Cd5HgS6 (P1); rVV10; Cd–neighbour distance averaged over the 2 closest atoms 2.553 Å
Br2 Cd1 Cs4 Hg1 (Amm2); DFT-r2SCAN; Cd–neighbour distance averaged over the 2 closest atoms 2.922 Å